| Compound | Space group | Case | Functional | Remark | ΔBE(B 1s) vs. defect-free bulk [eV] |
|---|---|---|---|---|---|
| BN | F-43m | nitrogen monovacancy, charge +3, atom: B with 3 N at 1.46 Å, 1.9 Å from the defect | HSE06 ΔSCF on r²SCAN geometries | such values missed their lab check, which had only other elements | 2.58 |